HSE03 predicts that LaNiCuGa (R3m, #160) has an elastic constant C13 of 49.27 GPa, an elastic constant C33 of 106.3 GPa, an elastic constant C44 of 25.98 GPa, a Poisson's ratio (Hill average) of 0.321, a longitudinal speed of sound in a polycrystal of 4.152 km/s and a transverse speed of sound in a polycrystal of 2.130 km/s.

PBEsol predicts that LaSeF (R-3m, #166) has an elastic constant C13 of 34.97 GPa, an elastic constant C33 of 118.4 GPa, an elastic constant C44 of 8.03 GPa, a Poisson's ratio (Hill average) of 0.361, a longitudinal speed of sound in a polycrystal of 3.959 km/s and a transverse speed of sound in a polycrystal of 1.847 km/s.

r2SCAN gives CaSc<sub>2</sub>ZrO<sub>6</sub> (R-3, #148) an elastic constant C13 of 75.06 GPa, an elastic constant C33 of 239.3 GPa, an elastic constant C44 of 65.56 GPa, a Poisson's ratio (Hill average) of 0.273, a longitudinal speed of sound in a polycrystal of 7.876 km/s and a transverse speed of sound in a polycrystal of 4.398 km/s.

PBEsol predicts that Nb2Fe3Co (R-3m) has an elastic constant C13 of 148.1 GPa, an elastic constant C33 of 388.5 GPa, an elastic constant C44 of 108.8 GPa, a largest spin moment on one atom of 1.023 μB, a Poisson's ratio (Hill average) of 0.286 and a longitudinal speed of sound in a polycrystal of 6.591 km/s.

SG4 gives LuRhH<sub>6</sub> (R-3m, #166) an elastic constant C13 of 53.38 GPa, an elastic constant C33 of 141.8 GPa, an elastic constant C44 of 40.79 GPa, a Poisson's ratio (Hill average) of 0.261, a longitudinal speed of sound in a polycrystal of 4.523 km/s and a transverse speed of sound in a polycrystal of 2.574 km/s.

PBEsol predicts that Rb<sub>2</sub>CsTeH (P4/mmm, #123) has an elastic constant C13 of 3.39 GPa, an elastic constant C33 of 33.47 GPa, an elastic constant C44 of 6.98 GPa, a Poisson's ratio (Hill average) of 0.211, a longitudinal speed of sound in a polycrystal of 2.608 km/s and a transverse speed of sound in a polycrystal of 1.578 km/s.

PBEsol gives TaPt (P4/nmm, #129) an elastic constant C13 of 190.8 GPa, an elastic constant C33 of 371.8 GPa, an elastic constant C44 of 134.8 GPa and a Poisson's ratio (Hill average) of 0.343.

PBEsol gives Ti<sub>2</sub>CSb (R-3m, #166) an elastic constant C13 of 89.48 GPa, an elastic constant C33 of 221.8 GPa, an elastic constant C44 of 31.05 GPa, a Drude plasma energy (mean over directions) of 5.467 eV, a Drude plasma energy (in the basal plane) of 6.151 eV and a Drude plasma energy (along c) of 3.741 eV.